Calculated properties

Formula & Symmetry & Theory & K0 [GPa] & experiment \\
\hline
defect chalcopyrite Ga₂CdTe₄ & - & r2SCAN+rVV10 & 33 & - \\
D022 Al₃Ti & No. 139 & r2SCAN meta-GGA & 116 & bulk modulus 105.6 GPa (tI8, polycrystal, average of single-crystal constants) \\
Ti6Ga2C & P4/mmm & r2SCAN meta-GGA & 136 & - \\
YAlTeO6 & P-31c & r2SCAN+rVV10 & 169 & - \\